Crystal, Symmetry, Case, Method, Result
MgCd2Zn3O6, #8, at 5 GPa, r2SCAN, unit-cell parameter a 12.25 Å; unit-cell parameter b 3.298 Å; cell parameter along the c axis 7.826 Å; calculated density 5.862 g cm⁻³; average nearest-neighbor distance ⟨dNN⟩ 1.986 Å; shortest O–X distance (X in the first shell) 1.940 Å
BaK2S2, #164, uniaxial strain ε = -0.5% along [11-20], PBEsol, unit-cell parameter a 4.804 Å; cell parameter along the c axis 7.937 Å; calculated density 2.937 g cm⁻³; average nearest-neighbor distance ⟨dNN⟩ 3.071 Å; shortest S–X distance (X in the first shell) 3.027 Å; maximum first-shell bond length around sulfur 3.317 Å